DFT results

formula & space group & case & functional & remark & initial-state Mg 2p BE shift vs. the perfect crystal (avg. of 4 atoms, 1.8 Å from defect center) [eV] & initial-state Mg 2p BE shift vs. the perfect crystal (avg. of 4 atoms, 3.5 Å from defect center) [eV] \\
\hline
MgO & Fm-3m & interstitial H, charge -1 & r²SCAN & such values missed their lab check, which had only other elements; the frozen core may make Mg's shifts 10 to 20% too large & -0.36 & -0.58 \\